DFT results

monoclinic Hg2AsF6 (space group C2/m) (r2SCAN structure, axes a < c < b) was studied in r2SCAN (remark: without dispersion, so weakly bound layers or chains may lie too far apart), where its Fermi velocity averaged over the Fermi surface equals 12.9 ×10⁵ m/s.

The reaction O-SiMe3* + SiH2Cl2 → O-SiH2Cl* + SiMe3Cl (inhibitor's displacement; following O-H* + SiMe3(NMe2) → O-SiMe3* + HNMe2; the grafted Si is bonded to one O of the surface) on hydroxylated α-cristobalite SiO2(101) with 4.9 single silanols per nm² (1.63 nm² cell) was studied in ωB97M-V//r2SCAN+rVV10 (remark: not checked against measurements), where its transition-state energy relative to the adsorbed state equals 2.22 eV, its ΔETS with reactants at infinite separation as reference equals 1.75 eV and its effective energy barrier including the desorption step (largest climb from any state to any later state) equals 2.22 eV.

Within r2SCAN+rVV10, a free-standing (110) slab of monoclinic (P21/c) Hf0.5Zr0.5O2 with 8 cation layers (Hf and Zr in alternate planes, with 4 H2O taken up on each face per 38 Å² cell) (remark: not checked against measurements; some molecules are loosely bound and turn easily; sensitive to the arrangement of H; the k-mesh can miss a band edge) is found to have an ionization energy of the surface with the higher vacuum level of 6.82 eV, an E_vac − E_VBM at the surface with the lower E_vac of 6.70 eV, an electron affinity of the surface with the higher vacuum level of 2.32 eV, an EEA on the low-vacuum-level side of the slab of 2.20 eV and a theoretical band gap (counting any surface states) of 4.50 eV.

Within r2SCAN, cubic WN (space group Pm-3m) is found to have a mean net Bader charge per W atom of 1.46 e and a mean net Bader charge per N atom of -1.46 e.

Within r2SCAN+rVV10, AlHMe2 adsorbed on bare α-Al2O3(0001) (coverage 0.73 per nm², reacted: split into AlCH3 (on O), H (on Al) and CH3 (on Al), 1 Al-H and 1 Al-C bonds opened) is found to have a shortest C-Al bond length between adsorbate and surface of 1.95 Å, a shortest Al-O bond length between adsorbate and surface of 1.81 Å and a shortest H-Al bond length between adsorbate and surface of 1.59 Å.

A neutral Al vacancy in cubic AlNi (space group Pm-3m) (reconstructed, with one Ni atom moved from its own site to a site of Al, removed Al referred to the pure element) was studied in r2SCAN (remark: not checked against measurements), where its energy of formation equals 2.31 eV.

hexafluoroacetylacetone (enol) adsorbed on Si0.5Ge0.5(100)-(2×1), with one H on each dimer atom (coverage 0.82 per nm², reacted: C5H3O2F6 (with H from the surface, on Si)) was studied in ωB97M-V//r2SCAN+rVV10 (remark: not checked against measurements; one random arrangement of the alloy; other products may be lower), where its reaction energy for chemisorption from the gas, with reaction at the surface (negative = exothermic) equals -1.93 eV.

the aqueous [MoOF2(OH)3]²⁻ ion (octahedral, doublet) was studied in B3LYP-D4/C-PCM with no outer waters, where its shortest Mo–F bond distance equals 2.029 Å, its max. Mo-F bond distance equals 2.094 Å, its Mo–oxo bond length equals 1.713 Å, its shortest molybdenum–hydroxide bond length equals 1.990 Å and its largest Mo–O(hydroxido) bond distance equals 2.055 Å.

gaseous CH2SiMe3 (name: trimethylsilylmethyl radical) was studied in binary-encounter-Bethe (BEB) theory on Hartree-Fock orbitals with an ωB97M-V threshold (remark: not checked against measurements), where its electron-impact TICS at 70 eV equals 14.6 Å², its electron-impact TICS at 100 eV equals 14.1 Å², its electron-impact TICS at 200 eV equals 10.9 Å², its electron-impact TICS at 500 eV equals 6.30 Å² and its electron-impact TICS at 1000 eV equals 3.79 Å².

Within PBE0-D3(BJ), the gas-phase reaction Cu(Me-amd)2 → Cu(Me-amd) + Me-amd (Me-amd: N,N'-dimethylacetamidinato) is found to have an interatomic distance from copper to the nitrogen atom of the leaving ligand in the reactant of 1.985 Å, a total Wiberg-Mayer bond index to the leaving ligand of 0.64, a Bader fragment charge of the leaving ligand before dissociation of -0.55 e and an electronic bond dissociation energy without fragment relaxation of 325 kJ/mol.

Within harmonic transition-state theory on RPBE//rev-vdW-DF2, CHCHCHCCCHO* + O* → CHCHCHCCCO* + OH* on Ru(10-11) is found to have a log10(kf/s⁻¹) at 200 °C, per site at unit coverages of -7.4, a log10(kf/s⁻¹) at 300 °C, per site at unit coverages of -3.8, a log10(kf/s⁻¹) at 400 °C, per site at unit coverages of -1.3 and a log10 of the backward rate constant in site⁻¹ s⁻¹ at 300 °C and unit coverages of 1.6.

H interstitial in amorphous In-Ga-Zn-O (In:Ga:Zn = 2:1:3) (162-atom sample no. 6) was studied in HSE06 + transition-state theory with r2SCAN prefactors (remark: a learned potential made the glass; the activation energy is too high, to judge by measurements), where its Ea(D) of the defect (q = +1, 100–400 °C) equals 1.41 eV and its log10 of the pre-exponential factor of the diffusion coefficient in cm²/s, q = +1, from 100 to 400 °C equals -1.1.

A C substitutional on Sc in monoclinic Al7ScN8 (space group Cm) (an ordered alloy) was studied in DD-RSH-CAM (remark: a charge may not be stable; this method missed its lab check on levels), where its emission FWHM at 300 K for hole capture in charge state 0 equals 0.77 eV.

Within r2SCAN+rVV10, an O atom (bonded to C and Ga; one of 6 alike) of gaseous tris(acetylacetonato)gallium (Ga(acac)3) (isolated molecule) is found to have an oxygen–carbon bond length of 1.27 Å and an oxygen–gallium bond length of 1.95 Å.

Within LAK, monoclinic TaTe2 (space group C2/m) (r2SCAN structure, axes b < c < a) (remark: without dispersion, so weakly bound layers or chains may lie too far apart) is found to have a Fermi velocity averaged over the Fermi surface of 4.11 ×10⁵ m/s.

Within ωB97X-D3(BJ), the transition state of the gas-phase reaction MoCl5 + cyclo[NHSiH2NHSiH2] → Mo(cyclo[NSiH2NHSiH2])Cl4 + HCl (doublet path; second reactant: a molecular model of a silazane ring of two Si; surface modeled: silicon nitride) is found to have a breaking molybdenum–chlorine bond distance of 2.72 Å, a bond order (Mayer) of the Mo–Cl bond undergoing cleavage of 0.55, a breaking hydrogen–nitrogen bond distance of 1.42 Å, a bond order (Mayer) of the H–N bond undergoing cleavage of 0.20, a length of the forming Mo–N bond of 1.96 Å and a Mayer bond order of the developing molybdenum–nitrogen bond of 0.84.